Simulation summary

We ran HSE06 on tetragonal BaTaO3 (space group P4/mmm) and found that its calculated E_gap is 0.00 eV.
We ran PBEsol on TiNb2TaC3 (space group R3m) and found that its V/N is 12.0 Å³ per atom.
We ran HSE06 on tetragonal Sc2RuNi (space group P4/mmm) and found that its elastic stiffness coefficient c33 is 240.5 GPa, its elastic stiffness coefficient c44 is 53.43 GPa, its Poisson's ratio (Voigt–Reuss–Hill average) is 0.279, its polycrystalline longitudinal sound velocity is 5.830 km s⁻¹, its polycrystalline transverse sound velocity is 3.226 km s⁻¹ and its elastic Debye temperature θD is 424.6 K.
When PtSe (space group R3m) is calculated with LDA, the electronic density of states near the Fermi level (within about 0.2 eV) is 0.480 states/eV per atom.
When tetragonal YLuHgO2 (space group I4mm) is calculated with r2SCAN (remark: without LO-TO splitting), the ω_max(Γ) is 520 cm-1.
When orthorhombic LiFeF4 (space group Cmmm) (uniaxially strained by -0.8% along [100]) is calculated with PBEsol+DMFT, the long-time d-shell moment in the paramagnet (maximum over sites) is 4.807 Bohr magnetons and the largest instantaneous d-shell moment m_inst is 4.825 Bohr magnetons.
We ran WC on tetragonal K2MgCdBi2 (space group P-4m2) and found that its formation energy is -0.42 eV/atom.
When orthorhombic HfSnO4 (space group Cmmm) (biaxial ε∥ = -0.75%, (100) plane) is calculated with r2SCAN, the total energy per atom referenced to zero strain is 2.720 meV per atom and the average in-plane stress (tensile positive) is -4.396 GPa.
When rhombohedral TiAlO3 (space group R-3) is calculated with r2SCAN, the wavenumber of the lowest-lying optical phonon at the Brillouin zone centre (negative if imaginary) is -571.2 cm-1.
We ran LDA on tetragonal Rb2CaMgAs2 (space group P-4m2) and found that its calculated direct gap Eg,dir is 1.295 eV.
We ran r2SCAN on Mo6As5P (space group P-62m) and found that its formation energy is -0.34 eV/atom.
When tetragonal SrCa2NP (space group P4/mmm) is calculated with WC, the formation energy is -1.00 eV/atom.
When cubic Na3AgI3Br (space group Pm-3m) is calculated with PBEsol, the polycrystalline shear modulus in the Voigt-Reuss-Hill approximation is 10.70 GPa, the polycrystalline Young's modulus (Hill) is 28.00 GPa, the elastic stiffness coefficient c11 is 46.05 GPa, the elastic stiffness coefficient c12 is 13.49 GPa and the elastic stiffness coefficient c44 is 8.03 GPa.
When tetragonal Mo2NbIr (space group P4_2/mmc) is calculated with SevenNet-l3i5 (machine-learned potential), the polycrystalline shear modulus in the Voigt-Reuss-Hill approximation is 77.59 GPa, the polycrystalline Young's modulus (Hill) is 212.0 GPa, the elastic stiffness coefficient c11 is 416.4 GPa, the elastic stiffness coefficient c12 is 240.2 GPa, the elastic stiffness coefficient c13 is 173.1 GPa and the elastic stiffness coefficient c33 is 383.8 GPa.
We ran r2SCAN on AlInO2 (space group I4mm) (+2% uniaxial strain along [110]) and found that its wavenumber of the lowest-lying optical phonon at the Brillouin zone centre (negative if imaginary) is 202.8 cm-1, its average high-frequency dielectric constant is 4.433 and its direction-averaged n(0) is 2.106.
We ran HSE06 on tetragonal CdMg4O5 (space group I-4m2) (remark: doubtful) and found that its directionally averaged hole effective mass (harmonic mean) is 1.665 m_e.
When ZrRuRhZn (space group Pmmm) is calculated with rev-vdW-DF2, the formation energy is -0.55 eV/atom.
When Nb3Ru4Cu (space group I4/mmm) (-1.2% biaxial strain in the (001) plane) is calculated with PBEsol, the electronic density of states near the Fermi level (within about 0.2 eV) is 0.330 states/eV per atom, the total energy per atom referenced to zero strain is 4.926 meV per atom and the average in-plane stress (tensile positive) is -4.465 GPa.
We ran LAK on tetragonal NbMoRhAl (space group P4mm) (remark: doubtful: it includes the strain energy of another functional's geometry) and found that its formation energy is -0.39 eV/atom.
When cubic HfRhBi (space group F-43m) is calculated with rSCAN, the directionally averaged hole effective mass (harmonic mean) is 0.243 m_e.
We ran r2SCAN on orthorhombic YAgSSe (space group Cmm2) (uniaxially strained by +2.25% along [010]) (remark: doubtful) and found that its average high-frequency dielectric constant is 7.465 and its direction-averaged n(0) is 2.732.
We ran HSE12s on cubic MgRhAgGa (space group F-43m) and found that its V/N is 15.3 Å³ per atom.
We ran Stillinger-Weber (force field) on monoclinic HgZn3TeSe3 (space group Pm) and found that its polycrystalline shear modulus in the Voigt-Reuss-Hill approximation is 27.45 GPa, its polycrystalline Young's modulus (Hill) is 72.29 GPa, its Poisson's ratio (Voigt–Reuss–Hill average) is 0.317, its polycrystalline longitudinal sound velocity is 4.058 km s⁻¹, its polycrystalline transverse sound velocity is 2.102 km s⁻¹ and its elastic Debye temperature θD is 238.2 K.
We ran r2SCAN on LuBiO4 (space group P2/c) and found that its formation energy is -2.18 eV/atom.
When RaGaO6I (space group P312) is calculated with r²SCAN+D4 (remark: without LO-TO splitting), the ω_max(Γ) is 711 cm-1.
When Ba4Zn2Sb3P (space group Cm) is calculated with PBEsol, the formation energy is -0.89 eV/atom.
We ran PBEsol on cubic SrCaAlNbO6 (space group F-43m) and found that its V/N is 11.5 Å³ per atom.
When orthorhombic NbVIr2O8 (space group Immm) is calculated with r2SCAN, the magnetic moment is 0.05 Bohr magnetons per atom.
When orthorhombic WMoCo2 (space group Cmmm) is calculated with AM05 (remark: doubtful: it includes the strain energy of another functional's geometry), the formation energy is 0.01 eV/atom.
We ran PBEsol on tetragonal Rb2Na2SeTe (space group P4mm) and found that its V/N is 33.2 Å³ per atom.
When Ta2Nb4AsP5 (space group Cm) is calculated with SevenNet-0 (machine-learned potential), the bulk modulus is 184 GPa.
When rhombohedral In2Ga3P3As2 (space group R3m) is calculated with r2SCAN, the wavenumber of the lowest-lying optical phonon at the Brillouin zone centre (negative if imaginary) is 39.92 cm-1, the Tr(κL)/3 at room temperature is 19.74 W m⁻¹ K⁻¹ and the lattice thermal conductivity perpendicular to the c axis at room temperature is 22.93 W m⁻¹ K⁻¹.